Simulation summary

With DFT-PBEsol, we obtain for the band of the symmetric C-H stretch of CH3 bonded to Al (2 modes per cell) at the reacting site after the step Si-H* + AlMe3 → Si-AlMe2* + CH4 on (2×1)-reconstructed Si(100) surface with each dimer atom capped by a single H (1.2 nm² per periodic cell) (remark: not checked against measurements; the product may have lower forms; rough, from few k-points) an IR band intensity per simulation cell (sum over both field directions parallel to the surface) of 3.8 km/mol.